Simulation summary

We ran TASK on SnGeS₄ (No. 112) (remark: doubtful) and found that its mean electron effective mass is 0.35 electron masses.
When SnMgF₆ (No. 148) is calculated with DFT-r2SCAN (remark: without LO-TO splitting), the highest zone-center phonon frequency is 628 cm⁻¹.
We ran WC on BaCu2Sn (R-3m) and found that its volume is 24 Å³ per atom.
When ZrGeO₄ (No. 109) (in the unit cell of ZrPbO₄) is calculated with evGW0@r2SCAN, the computed band gap is 2.6 eV.